{"formula": "K2Pb(OH)6 (potassium hexahydroxoplumbate(IV))", "sg": "No. 148", "case": "substitutional Cl impurity at the O site, in equilibrium with the competing phases the host would decompose into", "xc": "r²SCAN with HSE06 band edges", "formation energy with Fermi level at valence band top (charge +1) [eV]": -0.94, "formation energy with Fermi level at valence band top (charge -1) [eV]": 5.43}
{"formula": "FeO8P2Sn", "sg": "No. 11", "case": "(1 0 -1) surface plane, top layer 2 O, then SnO", "xc": "r²SCAN+U", "outer atoms move out from slab middle (O) [Å]": -0.03}